Computed values

Compound, System, Theory, Remark, Result
freestanding 6-cation-layer (100) slab cleaved from bulk C2/m β-Ga₂O₃, "indexing cell 12.2 × 3.0 × 5.8 Å, 2×1 surface supercell, bare faces, 2 Zn-for-Ga and 1 O vacancy per 35 Å² cell, centrally placed dopants", one-shot HSE06 on r2SCAN+rVV10 orbitals and geometries, not checked against measurements, solution energy (taking up wurtzite ZnO and giving off β-Ga2O3) 0.821 eV per Zn
free-standing (001) slab of monoclinic (P21/c) ZrO₂ with 6 cation layers, "2×1 supercell, non-passivated, 1 Zn_Zr and 1 V_O in each 54 Å² cell, dopants placed in the interior (middle) layers", r2SCAN on r2SCAN+rVV10 geometries, not checked against measurements; the doped film is only metastable, "solution energy, taking up wurtzite ZnO and giving off monoclinic ZrO₂ 1.608 eV per Zn; vacuum-level step change abs(ΔE_vac(doped) − ΔE_vac(undoped)) 0.22 eV"